Simulation summary

[B3LYP-D4/C-PCM with 12 explicit outer waters] [ZnBr(H2O)5]⁺ cation in water, octahedral coordination, spin singlet: mean bond length from Zn to Br = 2.629 Å, mean bond length from Zn to water = 2.159 Å, number of hydrogen bonds donated to the outer waters = 10, number of hydrogen bonds accepted from the outer waters = 7